| compound | symmetry | system | method | result |
|---|---|---|---|---|
| trigonal In2GaNAs2 | P3m1 | - | DFT-PBE | ΔHf 0.0 eV/atom |
| hexagonal Ti3C2Si | P6_3/mmc | biaxially strained by -0.8% in the (0001) plane | DFT-PBEsol | DOS within ~0.4 eV of EF 0.305 states/eV per atom; energy difference ΔE with respect to the unstrained lattice 2.077 meV per atom; average in-plane stress (tensile positive) -3.453 GPa |